First-principles data

We ran HSE06 on O_Se–O_Se in 2H-Se2W (2H, exp. lattice constants, q = 0, D_3h defect symmetry) and found that its mean O–W bond length over 3 bonds for the other of the two O atoms in the defect is 2.057 Å and its average O–W bond length over 3 bonds to one of the two O atoms in the defect is 2.057 Å.